crystal & case & functional & remark & result \\
\hline
(0001) face of β-Si$_{3}$N$_{4}$ bearing 6.0 NH$_{2}$ and 6.0 NH per 100 Å² & reaction N-H* + AlH3(NEtMe2) → N-AlH2(NEtMe2)* + H2 (first ligand exchange), 1.50 nm² cell & HSE06-D3(BJ)//r2SCAN+rVV10 with a CCSD(T) cluster correction & not checked against measurements & pre-reaction adsorption energy (negative = energetically favorable) -0.84 eV; E$_{rxn}$ (non-interacting reactants to non-interacting products) -1.17 eV; ΔE$_{rxn}$ from separated reactants to products still adsorbed on the surface -0.92 eV \\
low-cristobalite SiO$_{2}$(101) with 4.9 single silanol groups per square nanometre & reaction O-Fe(iPr-amd)* + H2S → O-Fe(SH)* + HiPr-amd (co-reactant's ligand exchange; following O-H* + Fe(iPr-amd)2 → O-Fe(iPr-amd)* + HiPr-amd; the grafted Fe is bonded to one O and one OH of the surface; iPr-amd = N,N'-diisopropylacetamidinato), 1.63 nm² cell & HSE06-D3(BJ)//r2SCAN+rVV10 & not checked against measurements & ΔE$_{ads}$ before reaction (negative if bound) -0.63 eV; reaction energy with both reactants and products at infinite separation 0.29 eV; reaction energy ΔE, separated reactants → separated products, at the most favorable site found 0.15 eV; reaction energy to the adsorbed product state, referenced to the separated reactants, before desorption -1.63 eV; E$_{des}$ (product) 1.91 eV \\
amorphous Al$_{2}$O$_{3}$ with a surface OH concentration of 7.2 × 10¹⁴ cm⁻² & etch step HCl(g) → Cl (held as an anion, near the surface but with no covalent bond to it) + H (on 1 OH), with the surface's O-H formed, and O-H parted (HCl splitting its H-Cl bond, starting over Al and O), 1.11 nm² cell & HSE06-D3(BJ)//r2SCAN+rVV10 & not checked against measurements; one patch of a glass that a learned potential made; the surface is metastable, as it has a lower form & adsorption energy of the reactant in the initial state, negative when bound -0.53 eV; ΔE from the separated reactants to the product -1.35 eV \\
hydrogen-passivated Si(100)-2×1 surface with one H bonded to each dimer Si atom & reaction Si-H* + Ge(NMe2)4 → Si-Ge(NMe2)3* + HNMe2 (ligand exchange on a hydrogen-ended surface), 1.18 nm² cell & HSE06-D3(BJ)//r2SCAN+rVV10 & not checked against measurements & pre-reaction adsorption energy (negative = energetically favorable) -0.76 eV; E$_{rxn}$ (non-interacting reactants to non-interacting products) -0.95 eV; ΔE$_{rxn}$ from separated reactants to products still adsorbed on the surface -1.31 eV; energy cost of releasing the product molecule from the surface into the gas phase 0.36 eV \\
fluorinated rutile SnO2(110), with 9.3 F per nm² & ligand transfer F* + TiCl4 → Cl* + TiFCl3, which hands Cl to a top Sn atom (originally bonded to 5 O and 1 F), 1.29 nm² cell & HSE06-D3(BJ)//r2SCAN+rVV10 & not checked against measurements; sensitive to the slab's thickness & adsorption energy of the reactant in the initial state, negative when bound -0.56 eV; energy of the separated products relative to the separated reactants -0.52 eV; reaction energy to the adsorbed products, referenced to the separated reactants, excluding desorption -1.07 eV; reaction energy of the product desorption step 0.55 eV \\
bare Cu(110) facet & reaction ZnEt2 → ZnEt* + Et* (dissociative adsorption), 1.08 nm² cell & rev-vdW-DF2//r2SCAN+rVV10 & not checked against measurements & ΔE$_{ads}$ before reaction (negative if bound) -1.38 eV; ΔE$_{rxn}$ from the separated reactants to the product -1.58 eV; reaction energy for the lowest-energy site found, from separated reactants to product -1.69 eV \\
bare WO$_{3}$(001) in the monoclinic phase & reaction AlMe3 → AlMe2* + Me* (dissociative adsorption), 1.08 nm² cell & r2SCAN+rVV10 & not checked against measurements; charge probably enters the slab's conduction band, so it's sensitive to the k-mesh and method & ΔE$_{ads}$ before reaction (negative if bound) -1.27 eV; reaction energy for the lowest-energy site found, from separated reactants to product -2.11 eV \\
bare Pt(111) facet & reaction Ru(dmbd)(CO)3 → C9H9O3Ru* + H* (dissociative adsorption; dmbd = 2,3-dimethylbutadiene), 1.07 nm² cell & RPBE//r2SCAN+rVV10 & not checked against measurements; a bond of the adsorbed molecule has already changed; its electronic state is in doubt & ΔE$_{ads}$ before reaction (negative if bound) 0.08 eV \\
H-terminated diamond(110) & reaction NH2(g) + H* → NH3(g) (abstraction by a radical) at a surface C atom, 1.07 nm² cell & rev-vdW-DF2//r2SCAN+rVV10 & not checked against measurements & ΔE$_{ads}$ before reaction (negative if bound) -0.26 eV; reaction energy with both reactants and products at infinite separation -0.69 eV; reaction energy to the adsorbed product state, referenced to the separated reactants, before desorption -0.92 eV; E$_{des}$ (product) 0.23 eV \\
Si$_{0.5}$Ge$_{0.5}$(100) surface with OH on the Si atom and H on the Ge atom of every dimer, on alternating sides of the dimer row & etch step (*Ge)(*GeH)(*Si)Si(OH) + HF(g) → (*Ge)(*Si)SiF(OH) + *GeH2 (HF breaking the Si-Ge dimer bond), at the Si that starts bonded to O at 1.66, Si at 2.36, Ge at 2.40 and Ge at 2.46 Å, whose 2.46 Å bond breaks, 1.22 nm² cell & HSE06-D3(BJ)//r2SCAN+rVV10 with a ωB97M-V cluster correction & not checked against measurements; one random arrangement of the alloy & energy of adsorption before reaction (negative = favourable) -0.67 eV \\
hydroxylated hexagonal La2O3(0001), with 10.0 OH per nm² & reaction O-H* + HfCp(NMe2)3 → O-Hf(C5H5)(NMe2)2* + HNMe2 (first ligand exchange), 1.20 nm² cell & rev-vdW-DF2//r2SCAN+rVV10 & not checked against measurements; includes a rearrangement of the surface & pre-reaction adsorption energy (negative = energetically favorable) -1.12 eV \\
bare Ag(111) facet & reaction W(CO)6 → W(CO)5* + CO* (dissociative adsorption), 1.15 nm² cell & RPBE//r2SCAN+rVV10 & not checked against measurements & ΔE$_{ads}$ before reaction (negative if bound) 0.36 eV; ΔE$_{rxn}$ from the separated reactants to the product 1.61 eV; reaction energy for the lowest-energy site found, from separated reactants to product 1.38 eV \\
clean bixbyite-type Y$_{2}$O$_{3}$(111) & etch step *Y + *OH + HCl(g) → *Y-Cl + H2O(g) (HCl turning OH into H2O; once the site has reacted with 1 HCl), 1.94 nm² cell & r2SCAN+rVV10 & not checked against measurements & energy of adsorption before reaction (negative = favourable) -0.35 eV; E$_{rxn}$ (non-interacting products minus non-interacting reactants) -0.40 eV; E(adsorbed products) − E(separated reactants) -1.04 eV; energy required to desorb the volatile reaction product 0.64 eV \\
β-ZrF$_{4}$ ($\bar{1}$11) surface & ligand transfer F* + Al(CH3)3 → CH3* + AlF(CH3)2, which hands CH3 to a top Zr atom (originally bonded to 6 F), 1.80 nm² cell & RPBE//r2SCAN+rVV10 & not checked against measurements & adsorption energy of the reactant in the initial state, negative when bound 0.31 eV; energy of the separated products relative to the separated reactants 0.47 eV; reaction energy to the adsorbed products, referenced to the separated reactants, excluding desorption 0.07 eV; reaction energy of the product desorption step 0.40 eV \\
bare Rh(111) & etch step CF4(g) → CF3 (on 1 Rh) + F (on 3 Rh) (CF4 breaking its C-F bond), 0.99 nm² cell & RPBE//r2SCAN+rVV10 & not checked against measurements; its electronic state is in doubt; r2SCAN+rVV10's magnetism here may be an artefact & adsorption energy of the reactant in the initial state, negative when bound 0.21 eV; ΔE from the separated reactants to the product 0.57 eV \\
clean tetragonal SrTiO$_{3}$(001) with TiO$_{2}$ as the outermost layer & etch step CH2F2(g) → CH2F (on 1 O and 1 Ti) + F (on 1 Ti) (CH2F2 breaking its C-F bond), 1.21 nm² cell & ωB97M-V//r2SCAN+rVV10 & not checked against measurements & adsorption energy of the reactant in the initial state, negative when bound -0.68 eV; ΔE from the separated reactants to the product -2.36 eV \\